Computed values

## ZnTiF6 (R-3, no. 148)
r2SCAN shifted to the HSE06 gap results
direct absorption edge (α = 1 μm⁻¹): 6.58 eV
calculated excess of the optical onset over the energy gap: 0.03 eV
direct absorption edge (α = 10 μm⁻¹): 6.62 eV
α_direct at λ = 589 nm: 0.00 per μm
theoretical maximum power conversion efficiency of a 0.5 μm thick solar cell from direct absorption: 0.0 %

## Li2RaMnV2O8 (P-3)
r2SCAN+U shifted to the HSE06 gap results
direct absorption edge (α = 1 μm⁻¹): 3.82 eV
calculated excess of the optical onset over the energy gap: 0.00 eV
direct absorption edge (α = 10 μm⁻¹): 3.93 eV
α_direct at λ = 589 nm: 0.00 per μm
theoretical maximum power conversion efficiency of a 0.5 μm thick solar cell from direct absorption: 0.2 %

## PuOBr (P4/nmm)
r2SCAN shifted to the HSE06 gap results
direct absorption edge (α = 1 μm⁻¹): 2.86 eV
calculated excess of the optical onset over the energy gap: 0.00 eV
direct absorption edge (α = 10 μm⁻¹): 3.01 eV
α_direct at λ = 589 nm: 0.00 per μm
theoretical maximum power conversion efficiency of a 0.5 μm thick solar cell from direct absorption: 6.3 %

## C5H5F5O2Zn (P-1, no. 2)
r2SCAN+rVV10 shifted to the HSE06 gap results
direct absorption edge (α = 1 μm⁻¹): 4.46 eV
calculated excess of the optical onset over the energy gap: 0.06 eV
direct absorption edge (α = 10 μm⁻¹): 4.65 eV
α_direct at λ = 589 nm: 0.00 per μm
theoretical maximum power conversion efficiency of a 0.5 μm thick solar cell from direct absorption: 0.0 %

## CsPmCr2O8 (P-3m1, no. 164)
r2SCAN shifted to the HSE06 gap results
remark: 4f levels left out
direct absorption edge (α = 1 μm⁻¹): 4.17 eV
calculated excess of the optical onset over the energy gap: 0.11 eV
direct absorption edge (α = 10 μm⁻¹): 4.24 eV
α_direct at λ = 589 nm: 0.00 per μm
theoretical maximum power conversion efficiency of a 0.5 μm thick solar cell from direct absorption: 0.0 %

## CeB2O4Cl (P-1)
r2SCAN+U shifted to the HSE06 gap results
direct absorption edge (α = 1 μm⁻¹): 6.58 eV
calculated excess of the optical onset over the energy gap: 1.99 eV
direct absorption edge (α = 10 μm⁻¹): 7.53 eV
α_direct at λ = 589 nm: 0.00 per μm
theoretical maximum power conversion efficiency of a 0.5 μm thick solar cell from direct absorption: 0.0 %

## Li3Mg2BrO6 (C2/m, no. 12)
r2SCAN shifted to the HSE06 gap results
direct absorption edge (α = 1 μm⁻¹): 3.55 eV
calculated excess of the optical onset over the energy gap: 0.11 eV
direct absorption edge (α = 10 μm⁻¹): 3.77 eV
α_direct at λ = 589 nm: 0.00 per μm
theoretical maximum power conversion efficiency of a 0.5 μm thick solar cell from direct absorption: 1.0 %

## CaZrO3 (R-3c, no. 167)
r2SCAN shifted to the HSE06 gap results
direct absorption edge (α = 1 μm⁻¹): 5.78 eV
calculated excess of the optical onset over the energy gap: 0.27 eV
direct absorption edge (α = 10 μm⁻¹): 5.99 eV
α_direct at λ = 589 nm: 0.00 per μm
theoretical maximum power conversion efficiency of a 0.5 μm thick solar cell from direct absorption: 0.0 %

## Bi2O(SO4)2 (P-1, no. 2)
r2SCAN shifted to the HSE06 gap + SOC results
direct absorption edge (α = 1 μm⁻¹): 4.41 eV
calculated excess of the optical onset over the energy gap: 0.08 eV
direct absorption edge (α = 10 μm⁻¹): 4.71 eV
α_direct at λ = 589 nm: 0.00 per μm
theoretical maximum power conversion efficiency of a 0.5 μm thick solar cell from direct absorption: 0.0 %

## C8H6O2 (P2_1/c, no. 14)
r2SCAN+rVV10 shifted to the HSE06 gap results
direct absorption edge (α = 1 μm⁻¹): 4.26 eV
calculated excess of the optical onset over the energy gap: 0.29 eV
direct absorption edge (α = 10 μm⁻¹): 4.52 eV
α_direct at λ = 589 nm: 0.00 per μm
theoretical maximum power conversion efficiency of a 0.5 μm thick solar cell from direct absorption: 0.0 %

## CsSO3Cl (P2_1/c, no. 14)
r2SCAN shifted to the HSE06 gap results
direct absorption edge (α = 1 μm⁻¹): 6.34 eV
calculated excess of the optical onset over the energy gap: 0.11 eV
direct absorption edge (α = 10 μm⁻¹): 6.93 eV
α_direct at λ = 589 nm: 0.00 per μm
theoretical maximum power conversion efficiency of a 0.5 μm thick solar cell from direct absorption: 0.0 %

## Na2WTe4O12 (C2/c, no. 15)
r2SCAN shifted to the HSE06 gap results
direct absorption edge (α = 1 μm⁻¹): 4.32 eV
calculated excess of the optical onset over the energy gap: 0.08 eV
direct absorption edge (α = 10 μm⁻¹): 4.54 eV
α_direct at λ = 589 nm: 0.00 per μm
theoretical maximum power conversion efficiency of a 0.5 μm thick solar cell from direct absorption: 0.0 %

## Na2Al2O(BO3)2 (P-31c)
r2SCAN shifted to the HSE06 gap results
direct absorption edge (α = 1 μm⁻¹): 6.87 eV
calculated excess of the optical onset over the energy gap: 0.77 eV
direct absorption edge (α = 10 μm⁻¹): 7.75 eV
α_direct at λ = 589 nm: 0.00 per μm
theoretical maximum power conversion efficiency of a 0.5 μm thick solar cell from direct absorption: 0.0 %

## Tl3Ca2HgF9 (P-3m1)
r2SCAN shifted to the HSE06 gap results
direct absorption edge (α = 1 μm⁻¹): 5.31 eV
calculated excess of the optical onset over the energy gap: 0.15 eV
direct absorption edge (α = 10 μm⁻¹): 5.43 eV
α_direct at λ = 589 nm: 0.00 per μm
theoretical maximum power conversion efficiency of a 0.5 μm thick solar cell from direct absorption: 0.0 %

## Na2O2·8H2O (C2/c)
r2SCAN+rVV10 shifted to the HSE06 gap results
direct absorption edge (α = 1 μm⁻¹): 5.75 eV
calculated excess of the optical onset over the energy gap: 0.14 eV
direct absorption edge (α = 10 μm⁻¹): 7.93 eV
α_direct at λ = 589 nm: 0.00 per μm
theoretical maximum power conversion efficiency of a 0.5 μm thick solar cell from direct absorption: 0.0 %

## Ag2C2O5 (P1, no. 1)
r2SCAN shifted to the HSE06 gap results
direct absorption edge (α = 1 μm⁻¹): 4.30 eV
calculated excess of the optical onset over the energy gap: 0.70 eV
direct absorption edge (α = 10 μm⁻¹): 5.84 eV
α_direct at λ = 589 nm: 0.00 per μm
theoretical maximum power conversion efficiency of a 0.5 μm thick solar cell from direct absorption: 0.2 %